r2SCAN meta-GGA run on LiAg3O4 (P-43n) finished: V/N = 12.1 A^3/atom
r2SCAN meta-GGA run on AgZnGaTe3 (Cm, No. 8) finished: V/N = 30.0 A^3/atom